Calculated properties

| compound | space group | case | theory | remark | result |
|---|---|---|---|---|---|
| Ni₄Th₅B₅C₅ | P4/n | spin-unpolarized | DFT (r2SCAN) | - | ρ_calc 9.53 g/cm3; cohesive energy Ec 6.68 eV atom⁻¹; electronic density of states at the Fermi level N(EF) 0.257 per eV per atom |
| CuCaAs | P6₃/mmc | - | r²SCAN+rVV10 | - | cell volume per atom 19.6 Å³ per atom |
| IrLaSb | Pnma | compare: mixture | RPBE against the same mixture | - | RPBE reaction energy for formation from the competing phases 26 meV atom⁻¹ |
| K3Cd2F7 | Cmc21 | - | r²SCAN+rVV10 | - | ρ_calc 3.89 g/cm3; energy relative to competing phases 7 meV atom⁻¹; cohesive energy Ec 3.73 eV atom⁻¹ |
| TiZnBi₂O₆ | I4mm | - | r²SCAN+D4 | - | net magnetic moment μ 0.00 μB per atom |
| CuI:S ([S] = 10^15.1 cm⁻³, growth temperature 200 °C, anion share 0.86) | - | - | HSE (33% exact exchange) defect energies in mass action | an upper limit | base-10 logarithm of the compensating charge per cubic centimeter 12 |
| Cu2CdI4 | I222 | (114) surface | optB86b-vdW | may be polar | specific surface energy 0.23 J/m² |
| H/Si₄/CH3 at ns = 1.55e13 cm⁻² | - | - | VASP (PBE, rigid bands) | - | Stark shift of Eg -46 meV; gate voltage Vg 2.08 V; capacitive equivalent thickness 1.77 nm |